## CsFeF₄ in I4₁/a, tetragonal
r²SCAN+U results
density: 3.59 g/cm3

## NaCrBr3 in C2/c
r²SCAN+rVV10 results
magnetization M: 0.00 μB per atom